{"compound": "Y2ThSe4", "space_group": "Cmmm", "method": "r2SCAN+rVV10", "enthalpy of formation [eV per atom]": -2.0}
{"compound": "Ba3NbBi5", "space_group": "P63/mcm", "method": "r2SCAN+rVV10", "average volume per atom [Å³ per atom]": 34}